Computed values

Si0.63Al0.37O0.87N0.63 glass by DFT (r2SCAN) (remark: a learned potential made the glass) → static relative permittivity 8.12